DFT results

Crystal & Symmetry & Case & Theory & Remark & Result \\
\hline
5-layer stack of InSe in AbbA BccB CaaC BccB CaaC stacking & - & registry given bottom first, anions in caps & r2SCAN+rVV10 & - & a (constrained to the monolayer lattice constant a_ML) 4.005 Å \\
bare Si0.5Ge0.5(100), with buckled dimers (p(2×2)) & - & O atom (bonded to C) of intact adsorbed CO, coverage 0.82 per nm² & r2SCAN on r2SCAN+rVV10 geometries & one random arrangement of the alloy & Q_Bader of O (ground state) -1.08 e \\
diamond-cubic Ge & Fd-3m & point defect Cd_{Ge}, at the measured lattice, charge -1, spin 1/2, about Cs symmetry, nucleus: Ge with 3 Ge at 2.42 to 2.43 Å and 1 Cd at 2.58 Å, with the most spin & PBEsol on HSE06 geometries & probably depends on the cell's size; sensitive to the k-mesh & Voronoi atomic spin population ρ 0.122 electrons \\
4H-SiC & - & Al_{Si}–C_{Si}, minimum-energy configuration at every charge state & DD-r2SCAN & not checked against measurements & relaxation volume (charge state -1, electron reservoir at the VBM) -6.0 Å³; ΔV_rel (q = -1, E_F = E_C) -6.5 Å³; dΔE_f/dε for (001) in-plane biaxial strain (positive in tension), q = -1, ε_F = 0 at the VBM 187 meV/%; strain derivative of the defect formation energy for uniaxial stress along [100] (tensile strain positive), charge state -1, E_F at the VBM, minimum over defect orientations 61 meV/%; max ∂E_form/∂ε for [100] uniaxial stress, tension positive, maximum taken over orientations, charge state q = -1, ε_F = VBM 83 meV/% \\
short-circuited metal-insulator-metal stack (metal: Cu(111), insulator: wurtzite Ga0.67Sc0.33N(0001)) & - & sharp-interface monodomain model, 8 cation planes, ordered supercell with zigzag minority-cation chains, Cu (fcc, Fm-3m) strained to the film's in-plane cell & LDA on r2SCAN+rVV10 geometries & not checked against measurements & electric field in the film perpendicular to the interfaces (positive in the polarisation direction) -0.1 MV/cm \\
MoH2Cp2 adsorbed on Mo/Si-terminated tetragonal MoSi2(110) & - & - & detailed balance with unit sticking on rev-vdW-DF2 & this method missed its lab check on binding energies & log10 k_des(200 °C) in s⁻¹ -12.8; log10 k_des(300 °C) in s⁻¹ -7.5; log10 k_des(400 °C) in s⁻¹ -3.9 \\
hexagonal AlN & P63mc & H replacing N at an edge-type threading dislocation with an a-type Burgers vector, Burgers vector 1/3⟨11-20⟩, line along [0001], glide plane (1-100), core structure: 4 ring, one defect per 10.0 Å of line & r2SCAN meta-GGA & this method missed its lab check in Si; the clean core has a lower form, which was corrected for; the core shifts or is rebuilt, so it depends on the defects' spacing & defect–dislocation binding energy at E_F = E_V + 0.56 eV, positive for attraction 3.39 eV; defect–dislocation binding energy at E_F = E_V + 3.09 eV, positive for attraction 4.75 eV \\
the reaction RuCl2(CO)3* + H* → RuCl(CO)3* + HCl* on Ru/Si-terminated CsCl-type RuSi(110) precovered with 10.3 H per nm² & - & 0.97 nm² cell & RPBE//rev-vdW-DF2 & an adsorbed state may be short-lived & ΔE‡ from the separately adsorbed reactants 1.08 eV \\
surface reaction CH3CH2I_ads → CH3CHI_ads + H_ads on Rh(111) with 3.0 × 10¹⁴ cm⁻² of preadsorbed PF3 & - & in-plane cell area 1.01 nm² & harmonic transition-state theory on RPBE//rev-vdW-DF2 & the barrier may be too high, as the path starts above the reactants' lowest state; only an estimate, as no saddle converged; may be too fast, as any rise to the separated fragments isn't counted; a reactant or product has no intact minimum; further bonds break past the saddle & log10(k_1/s⁻¹), forward step, T = 200 °C -0.5; log10(k_1/s⁻¹), forward step, T = 300 °C 1.8; log10(k_1/s⁻¹), forward step, T = 400 °C 3.4 \\
C2/m β-Ga2O3 as a free-standing (010) film of 7 cation layers & - & pristine surface, indexed using lattice parameters 12.2, 3.0 and 5.8 Å & r2SCAN+rVV10 & not checked against measurements & mean bond length of surface oxygen with 2 cation neighbours 1.83 Å; ⟨q_Bader⟩ of surface O_2c -1.19 e; mean bond length of surface oxygen with 3 cation neighbours 1.94 Å; ⟨q_Bader⟩ of surface O_3c -1.27 e \\
hydroxylated HfO2 (monoclinic) (-111), 2.3 terminal + 2.3 bridging OH/nm^2 & - & reaction O-H* + O-AlMe(OiPr)* → (O)2Al(OiPr)* + CH4 (later ligand exchange; following O-H* + AlMe2(OiPr) → O-AlMe(OiPr)* + CH4; the grafted Al is bonded to one O and one OH of the surface), A = 1.31 nm² per surface cell & transition-state theory on RPBE//r2SCAN+rVV10 & r2SCAN+rVV10 missed its lab check on barriers & log₁₀ of the first-order rate constant for barrier crossing at 100 °C, in s⁻¹ -9.2; log₁₀ of the first-order rate constant for barrier crossing at 200 °C, in s⁻¹ -4.5; log₁₀ of the first-order rate constant for barrier crossing at 300 °C, in s⁻¹ -1.5; log₁₀ of the first-order rate constant for barrier crossing at 400 °C, in s⁻¹ 0.7 \\
ZnO (wurtzite), Sc content 8.33% of cation sites, compensating cation vacancies 4.17% of cation sites & - & zero external stress, random alloy modelled by one Zn42Sc4O48 SQS & DFT-LDA & not checked against measurements & piezoelectrically stiffened longitudinal sound velocity along the c axis 6.01 km/s \\
TiSi2 & Fddd & randomly placed W atoms on Ti sites, 6.2 per 100 lattice sites, or 19% of the Ti sites & DFT (PBEsol) & - & minimum interatomic distance r_min for W-W pairs 3.17 Å; closest W···Ti contact 3.14 Å; closest W···Si contact 2.53 Å; minimum interatomic distance r_min for Ti-Ti pairs 3.14 Å; closest Ti···Si contact 2.51 Å; minimum interatomic distance r_min for Si-Si pairs 2.48 Å \\
CH3CHCH2 on the θ-CuAl2(101) surface terminated by Al and Cu & - & - & detailed balance with unit sticking on r2SCAN+rVV10//rev-vdW-DF2 & the same calculation in rev-vdW-DF2 missed its lab check on binding energies & log10 k_des(200 °C) in s⁻¹ 12.5; log10 k_des(300 °C) in s⁻¹ 13.3; log10 k_des(400 °C) in s⁻¹ 13.8 \\
F(ads) on Al3Ta(110) (Al termination, C precoverage 9.3 nm⁻²) & - & in-plane cell area 1.4 nm² & RPBE//rev-vdW-DF2 & the same calculation in rev-vdW-DF2 missed its lab check on clean surfaces; the surface itself rearranges; the layer rearranges into a lower form than its reference; the search may have missed a lower arrangement of the layer; may include a further rebuilding of the surface & adsorption energy E_ads (negative = bound) -6.36 eV; change in E_ads with respect to the pristine surface (positive = less strongly bound) -1.24 eV \\
the aqueous conversion of [Pb(C2H7O7P2)(H2O)4]⁺ (distorted pentagonal pyramidal, singlet, ligand bound by 2 phosphoryl O, protonated at alcohol O and phosphoryl O ×3) to [Pb(C2H7O7P2)(H2O)]⁺ (trigonal pyramidal, singlet, ligand bound by 2 phosphoryl O, protonated at alcohol O and phosphoryl O ×3) & - & balanced by liquid water; ligand, in any protonation state: 1-hydroxyethane-1,1-diphosphonate & PBE0-D3(BJ)/SMD//B3LYP-D4 with no outer waters & not checked against measurements & standard Gibbs free energy change at 25 °C -17.0 kJ/mol \\
initially adsorbate-free Mo(100) slab with N added at an areal density of 7.6 nm⁻² & - & recoil ejection of N from the surface, PKA: N with 4 N–Mo bonds to the surface, depth from topmost atom: 0.03 Å, direction: outward normal, cell: 0.79 nm², temperature: 0 K & PBEsol on r2SCAN geometries & the same calculation in r2SCAN missed its lab check on differences between elements' cohesive energies & single-point removal energy of neutral N with no geometry optimization 7.91 eV \\
Pt(111) (clean surface) & - & surface Pt atom (bonded to 9 Pt, and to Cl of the adsorbate; 0.1 Å above the adsorbate-free surface's top heavy atom) beside intact adsorbed SiMe3Cl, surface coverage 0.94 nm⁻² & r2SCAN+rVV10 & at best metastable, as a reacted form is lower & shortest Pt–Pt bond length 2.79 Å; longest Pt–Pt bond length 2.82 Å; interatomic distance of the Pt-Cl bond (substrate to adsorbate) 2.60 Å \\
Zr(NEtMe)4 adsorbed on GaN(0001), with OH on three in four of the top Ga atoms and H2O on the rest & - & coverage 0.95 per nm², reacted: ZrC12H34N4 (with H2 from the surface, on O) & rev-vdW-DF2//r2SCAN+rVV10 & not checked against measurements; the slab has an unscreened polarization field; the surface is metastable, as it has a lower form; other products may be lower & reaction energy for chemisorption from the gas, with reaction at the surface (negative = exothermic) -1.80 eV \\
cubic BAs & - & interstitial helium (He_{i}) diffusion, path: the lowest for long-range travel, charge 0 & r2SCAN meta-GGA & not checked against measurements & E_mig 1.27 eV; activation volume for migration (positive when the barrier increases with pressure) 2.2 Å³; strain derivative of the migration barrier for biaxial strain in the (001) plane (tensile positive) -30 meV/%; smallest signed change in migration barrier per unit tensile strain over all orientations, uniaxial stress along [110] -49 meV/%; max. dE_m/dε over orientations (uniaxial stress ∥ [110], tensile ε > 0) 19 meV/% \\
AlF2(CH3CH(CH2)CH3) adsorbed on Al-terminated D0₂₃-ZrAl3(110) & - & - & RPBE//rev-vdW-DF2 & the same calculation in rev-vdW-DF2 missed its lab check on binding energies & G_ads (harmonic), 10 Pa, 200 °C 0.12 eV; G_ads (harmonic), 10 Pa, 300 °C 0.41 eV; G_ads (harmonic), 10 Pa, 400 °C 0.69 eV \\
an As vacancy with added O near the interface of Al2O3 on As-terminated GaAs(001) & - & 0.7 Å into the GaAs from interface 1, the upper As-terminated (001) face of GaAs against Al2O3 & HSE06 hybrid DFT & one site in one model; includes a wider rearrangement of the stack; the defect moves or rebonds away from this site; not checked against measurements & E_bind of O (isolated-atom reference, positive = stable against loss of the atom), same charge -1 with and without the atom 7.59 eV; energy released on binding a free O atom with the Fermi level in the middle of the GaAs band gap 7.59 eV; E_bind(O) (isolated-atom reference, exothermic positive, E_F = E_CBM of GaAs) 7.59 eV \\
Bi diffusion along the Σ5 (210)[001] symmetric tilt grain boundary in fcc Cu & - & - & DFT (PBEsol) & the same calculation in r2SCAN missed its lab check; may depend on the cell's width & migration energy of the Bi interstitial or interstitialcy along [001] 1.34 eV; migration energy of the Bi interstitial or interstitialcy along [1-20] 1.34 eV \\
O2 on Al/Ru-terminated RuAl(110) & - & - & rev-vdW-DF2 & some starts fell apart, so it may be short-lived & adsorption zero-point energy difference, adsorbed minus free state 0.04 eV; net Bader charge of the adsorbate -0.78 e; work function change upon adsorption at one adsorbate per 1.01 nm² 0.37 eV; highest unscaled harmonic adsorbate frequency ω_max 678 cm⁻¹ \\
H-modified Si(100) (5.1 H atoms/nm² added to the clean p(2×2) buckled-dimer surface) & - & recoil ejection of H from the surface, 3.707 eV H recoil perpendicular to and away from the surface, outermost site, 1 H–Si surface bond, cell area 1.18 nm², 0 K, one run & r2SCAN molecular dynamics & - & pull-back force on H at 2.13 fs 2.89 eV/Å; pull-back force on H at 4.93 fs 2.38 eV/Å; pull-back force on H at 9.1 fs 0.81 eV/Å; pull-back force on H at 15.05 fs 0.34 eV/Å \\
sapphire (Al2O3) & - & La_{Al}–O_{i}, charge +1, spin 1/2, about C1 symmetry, nucleus: O with 4 Al at 1.82 to 1.99 Å, 2.96 Å from the atom with the most spin & HSE06 hybrid DFT & - & ¹⁷O HFC principal value A_ii (lowest in magnitude) -0.65 MHz; intermediate-magnitude principal value of the ¹⁷O hyperfine tensor -0.76 MHz; ¹⁷O A-tensor eigenvalue of largest magnitude -6.73 MHz; core-polarisation term of the isotropic ¹⁷O HFCC 1.35 MHz \\
the gas-phase protolysis SiH(N(CH3)2)(OH)2 + H2O → Si(N(CH3)2)(OH)3 + H2 & - & - & transition-state theory with Eckart tunneling on ωB97M-V//ωB97X-D3(BJ) & this method missed its lab check on rates & log10 of the high-pressure-limit rate constant (cm³ molecule⁻¹ s⁻¹) at 100 °C -31.4; log10 of the high-pressure-limit rate constant (cm³ molecule⁻¹ s⁻¹) at 200 °C -27.9; log10 of the high-pressure-limit rate constant (cm³ molecule⁻¹ s⁻¹) at 300 °C -25.5; log10 of the high-pressure-limit rate constant (cm³ molecule⁻¹ s⁻¹) at 400 °C -23.9 \\
aqueous [Hg(C3H4N2)2(H2O)3]²⁺ & - & square pyramidal, singlet, ligand bound by 2 ring N, protonated at ring N ×2; ligand, in any protonation state: imidazole & B3LYP-D4/C-PCM with 12 explicit outer waters & - & mean coordination bond length ⟨Hg–N(ring)⟩ 2.075 Å; mean Hg–O(H2O) bond length 2.723 Å; number of hydrogen bonds accepted from the solute by outer-shell water molecules 7; number of hydrogen bonds donated to the solute by outer-shell water molecules 2 \\
ferroelectric o-phase (Pca21) Hf0.5Zr0.5O2 (001) layer between two grounded Ti-terminated TiN (111) contacts & - & 8 cation planes thick, ordered alloy, rock-salt TiN strained to fit the film, single domain, polarization counted from cubic fluorite, with Si in place of all the outermost cations at its top interface, polarized away from the top interface, at the interface that the polarization points toward & r2SCAN+rVV10 & not checked against measurements; an interface reacted; the film became distorted at an interface; the film reconstructed here & areal density of contacts between oxygen in the film and titanium in the electrode 22.7 per nm²; min. contact length (film O to electrode Ti) 2.08 Å; average O(film)–Ti(electrode) contact distance 2.18 Å; areal density of contacts between hafnium in the film and titanium in the electrode 12.6 per nm²; min. contact length (film Hf to electrode Ti) 2.88 Å; average Hf(film)–Ti(electrode) contact distance 3.27 Å \\
Y atom inserted into amorphous ZrB2 & - & relaxation started from the biggest holes in the network, averaged over sites & r2SCAN meta-GGA & this method missed its lab check; a learned potential made the glass; the glass settled further at some sites; single hops understate the barrier to diffusion & lowest single-hop migration barrier 2.51 eV; E_sol at the saddle point of the easiest hop, referenced to bulk Y 3.93 eV \\
cleavage of the Ge–O bond by H3PO4 in water for the Ge(OGeH3)(OH)2-OGeH3 cluster model of GeO2 & - & 3 additional explicit water molecules, 1 M etchant, associative mechanism & B3LYP-D4/C-PCM & this method missed its lab check & free energy difference at 25 °C between the two points that fix the ωB97M-V barrier (upper minus lower) 21.8 kJ/mol \\
TiN(100) (clean surface) & - & surface Ti atom (bonded to 5 N, and to Ga of the adsorbate; 0.1 Å below the adsorbate-free surface's top heavy atom) beside intact adsorbed GaCl3, surface coverage 0.86 nm⁻² & r2SCAN+rVV10 & partly dissociated, with a bond stretched by over 18%; at best metastable, as a reacted form is lower & shortest Ti–N bond length 2.04 Å; maximum bond distance r_max(Ti–N) 2.12 Å; interatomic distance of the Ti-Ga bond (substrate to adsorbate) 2.98 Å \\